## TaNbAgS4 (P3m1), sheet, 1 layer
MS-PBEl results
density of states within about 0.2 eV of the Fermi level: 0.368 states/eV per atom

## YPtPdIn, (110)-cut slab, about 12 Å thick, with Ga for the outermost In
HISS results
density of states within about 0.2 eV of the Fermi level: 0.474 states/eV per atom

## MoCoNi$_{2}$Si$_{5}$(0 1 0) surface (Imm2), 7.6 Å film
DFT-LDA results
density of states within about 0.2 eV of the Fermi level: 0.505 states/eV per atom

## Au$_{2}$Cu$_{3}$In(10-10) surface (P-62m), 4.2 Å film
r2SCAN meta-GGA results
remark: doubtful
density of states within about 0.2 eV of the Fermi level: 0.252 states/eV per atom

## TiCoNiZn(1 1 0) surface (F-43m), 10.2 Å film
DFT-LDA results
density of states within about 0.2 eV of the Fermi level: 0.711 states/eV per atom

## PtNb$_{2}$Te$_{6}$ (C2/m), free-standing 2D crystal, 1 layer
r2SCAN meta-GGA results
density of states within about 0.2 eV of the Fermi level: 0.225 states/eV per atom

## Fe$_{2}$Co$_{3}$Ni$_{2}$, (100)-cut slab, about 8 Å thick (on the ordered crystal's own axes), with Mn for the outermost Fe
r2SCAN meta-GGA results
density of states within about 0.2 eV of the Fermi level: 0.679 states/eV per atom
spin polarisation near the Fermi level: -59.40 %
largest spin moment on one atom: 4.102 μB

## La$_{2}$NiAgZn (P2$_{1}$/m)
HSE06 hybrid DFT results
density of states within about 0.2 eV of the Fermi level: 0.659 states/eV per atom

## BaAg$_{3}$In (I4mm)
r²SCAN+SOC results
density of states within about 0.2 eV of the Fermi level: 0.443 states/eV per atom

## Hf$_{3}$Sb(1 0 0) surface (I-4), 11.1 Å film
r2SCAN meta-GGA results
density of states within about 0.2 eV of the Fermi level: 0.633 states/eV per atom

## Sc2Al3Ge2 (C2/m), (100) surface, 14.4 Å film
HSE06 hybrid DFT results
density of states within about 0.2 eV of the Fermi level: 0.313 states/eV per atom

## BaCu$_{2}$Al(0 1 0) surface (Pmmn), 10.4 Å film
r2SCAN meta-GGA results
remark: doubtful
density of states within about 0.2 eV of the Fermi level: 0.614 states/eV per atom

## Ni$_{3}$Al$_{2}$(1 0 0) surface (Fdd2), 6.3 Å film
r²SCAN+rVV10 results
density of states within about 0.2 eV of the Fermi level: 0.634 states/eV per atom

## YCo$_{2}$Si$_{2}$(1 0 0) surface (I4/mmm), 7.7 Å film
DFT (PBEsol) results
density of states within about 0.2 eV of the Fermi level: 0.788 states/eV per atom

## CaZrP (P4/nmm), (100) surface, 10.3 Å film
DFT-LDA results
density of states within about 0.2 eV of the Fermi level: 0.645 states/eV per atom

## La$_{4}$N$_{2}$O (R-3m)
DFT (PBEsol) results
density of states within about 0.2 eV of the Fermi level: 0.625 states/eV per atom
shear modulus (Hill average): 21.14 GPa
Young's modulus (Hill average): 57.35 GPa
elastic constant C11: 141.7 GPa
elastic constant C12: 53.55 GPa
elastic constant C13: 34.18 GPa

## SrMnSi, (100)-cut slab, about 10 Å thick (on the ordered crystal's own axes)
optPBE-vdW results
density of states within about 0.2 eV of the Fermi level: 0.672 states/eV per atom
spin polarisation near the Fermi level: -20.96 %
largest spin moment on one atom: 2.459 μB

## RhSn$_{4}$(1 1 0) surface (I4$_{1}$/acd), 6.6 Å film
r2SCAN meta-GGA results
density of states within about 0.2 eV of the Fermi level: 0.542 states/eV per atom

## Sc$_{2}$Ir$_{6}$B(1 1 1) surface (Fm-3m), 18.4 Å film
DFT-LDA results
density of states within about 0.2 eV of the Fermi level: 0.684 states/eV per atom

## LaAu$_{2}$In(11-20) surface (P6$_{3}$/mmc), 12.0 Å film
AM05 results
density of states within about 0.2 eV of the Fermi level: 0.696 states/eV per atom

## YRh$_{2}$Sn (P6$_{3}$/mmc)
DFT (PBEsol) results
density of states within about 0.2 eV of the Fermi level: 0.737 states/eV per atom
shear modulus (Hill average): 44.00 GPa
Young's modulus (Hill average): 118.8 GPa
elastic constant C11: 213.6 GPa
elastic constant C12: 117.7 GPa
elastic constant C13: 96.44 GPa

## TiCoSi$_{4}$(11-20) surface (R-3m), 3.6 Å film
DFT (PBEsol) results
density of states within about 0.2 eV of the Fermi level: 0.540 states/eV per atom

## Cu$_{4}$MnSe$_{4}$(0 0 1) surface (I-42m), 16.7 Å film
DFT (PBEsol) results
density of states within about 0.2 eV of the Fermi level: 0.399 states/eV per atom
spin polarisation near the Fermi level: 94.21 %
largest spin moment on one atom: 3.206 μB

## Ca$_{2}$Pd$_{3}$Sb$_{2}$(1 0 0) surface (C2/m), 9.9 Å film
HISS results
density of states within about 0.2 eV of the Fermi level: 0.394 states/eV per atom

## La$_{3}$NiSi$_{3}$(0 1 0) surface (Imm2), 10.8 Å film
r2SCAN meta-GGA results
density of states within about 0.2 eV of the Fermi level: 0.942 states/eV per atom

## AgInSn(11-20) surface (R3m), 8.4 Å film
DFT (PBEsol) results
density of states within about 0.2 eV of the Fermi level: 0.458 states/eV per atom

## Sc3Pt2Sn3 (P-62m), (10-10) surface, 6.4 Å film
r2SCAN meta-GGA results
density of states within about 0.2 eV of the Fermi level: 0.575 states/eV per atom

## PdAu$_{3}$In$_{3}$Sn$_{3}$(11-20) surface (P3m1), 4.4 Å film
r2SCAN meta-GGA results
density of states within about 0.2 eV of the Fermi level: 0.516 states/eV per atom

## SnGe3 (P2/m), (100) surface, 20.5 Å film, hydrogen-capped
WC results
density of states within about 0.2 eV of the Fermi level: 0.030 states/eV per atom

## HfTa3C2As2 (P3m1), (11-20) surface, 5.0 Å film
DFT (PBEsol) results
density of states within about 0.2 eV of the Fermi level: 0.539 states/eV per atom

## CrIr$_{5}$ (P-62m)
DFT (PBEsol) results
density of states within about 0.2 eV of the Fermi level: 0.796 states/eV per atom
shear modulus (Hill average): 177.3 GPa
Young's modulus (Hill average): 459.1 GPa
elastic constant C11: 651.6 GPa
elastic constant C12: 230.2 GPa
elastic constant C13: 224.4 GPa

## Y2Zr2N3 (C2/m), (001) surface, 11.1 Å film
LDA (VWN) results
density of states within about 0.2 eV of the Fermi level: 0.707 states/eV per atom